DFT results

compound; system; functional; remark; core-level Hf 4f7/2 binding-energy shift (relative to the substrate's own line) [eV]; initial-state part of the Hf 4f7/2 shift (relative to the substrate's own line) [eV]; final-state (screening) part of the Hf 4f7/2 shift (relative to the substrate's own line) [eV]
am-HfO2 with a surface OH concentration of 6.7 per nm²; "surface Hf atom (bonded to 6 O and H; 3.3 Å below the adsorbate-free surface's top heavy atom) beside intact adsorbed SiH3(NiPr2), 0.84 nm⁻² coverage"; r2SCAN ΔSCF on r2SCAN+rVV10 geometries; "its lab check passed, but had no case like this; one small patch, and a learned potential made the glass; less sure for a transition metal in a compound"; 0.20; 0.18; 0.02